DFT results

[WC] TiCo in Pm-3m, No. 221, uniaxially strained by -3.6% along [111], zero transverse strain (remark: doubtful): net magnetization = 0.32 μB per atom
[HSE12] Mn2S3 (dimanganese trisulfide) in R-3c, No. 167, at a pressure of 6 GPa: net magnetization = 0.00 μB per atom
[LAK] Cs2NaCrI6 in P-3m1, No. 164: net magnetization = 0.30 μB per atom
[HISS] TiCr2AlC2 (chromium titanium aluminium carbide) in P63/mmc, No. 194, uniaxially strained by +2% along [0001], zero transverse strain: net magnetization = 0.79 μB per atom
[AM05+U] GdC2 (gadolinium dicarbide) in C2/c, No. 15: net magnetization = 2.35 μB per atom
[LAK] Fe6SnGe in P4/mmm: net magnetization = 2.03 μB per atom
[DFT (r2SCAN)] Pd6NiBi in P4/mmm (remark: doubtful: the run may have ended in a false, metastable or unconverged electronic or spin state): net magnetization = 0.25 μB per atom
[DFT (r2SCAN)] FeCoNi3 in Cmcm, No. 63: net magnetization = 1.35 μB per atom